DFT results

[r2SCAN] rhombohedral RbZn4P2Bi (No. 166): volume per atom = 23.5 A^3/atom
[rVV10] orthorhombic TlGa3O4Cl4 (No. 42): volume per atom = 17.8 A^3/atom
[PBEsol] TaRhAgCu (F-43m), on the lattice of TaRhCoCu: density of states within about 0.2 eV of the Fermi energy = 0.837 states/eV per atom, ⟨vF⟩ = 2.850 10⁵ m/s
[LDA] orthorhombic HgZn4Se3Te2 (No. 44): electron effective mass m* = 0.05 m_e
[PBEsol] cubic Ca2CdSi (No. 225): C44 = 38.21 GPa, Drude ħω_p (rms average over x, y and z) = 2.980 eV, directionally averaged resistivity–mean free path product = 30.05 10⁻¹⁶ Ω m², ν_VRH = 0.230, longitudinal sound velocity vl (polycrystalline) = 4.676 km/s, polycrystalline transverse sound velocity = 2.768 km/s
[PBEsol] monoclinic MoSnS2Te2 (No. 5) (remark: doubtful: it relaxed to a cell whose proportions differ from the given one's by over 8%): minimum optical phonon frequency ω_min at the Γ point (imaginary modes negative) = 19.64 1/cm, direction-averaged optical dielectric constant = 11.76, mean long-wavelength refractive index = 3.430
[PBEsol] Cd3Sc3P3SeS2 (Cm): volume per atom = 25.4 A^3/atom
[PBEsol] hexagonal ZrRuSn (No. 189): crystal density = 9.393 g/cm3, avg. NN distance rNN = 2.766 Å, lattice parameter along the a axis = 7.580 Å, unit-cell parameter c = 3.315 Å, mean distance d_avg of the 4 nearest atoms from the Sn site = 2.722 Å
[PBEsol] tetragonal CaLaYAg (No. 99): formation energy from the elements = -0.12 eV per atom
[r2SCAN+D3(BJ)] LiNaMoSe4 (I-4) (remark: doubtful: it relaxed to a cell whose proportions differ from the given one's by over 8%): direction-averaged optical dielectric constant = 4.698, mean long-wavelength refractive index = 2.168
[r2SCAN] FeVF6 (Fm-3m) (remark: not the ground state; doubtful: the cells may be in different spin or electronic states, so their differences needn't come from the stated change): density of states within about 0.2 eV of the Fermi energy = 1.442 states/eV per atom, spin polarization P close to the Fermi level = 40.30 %
[GW (G₀W₀@PBEsol)] tetragonal Na2AlGaS4 (No. 82): calculated Eg = 4.68 eV
[r2SCAN50] orthorhombic Ge4SeTe3 (No. 65): volume per atom = 25.2 A^3/atom
[HSE06] monoclinic SrHfNb2O8 (No. 12): volume per atom = 17.0 A^3/atom
[vdW-DF-cx] hexagonal LaPdSn (No. 189): volume per atom = 23.6 A^3/atom
[LDA] Na3TeF (Pm-3m) (remark: without LO-TO splitting): maximum zone-center phonon frequency (no LO-TO splitting) = 264 1/cm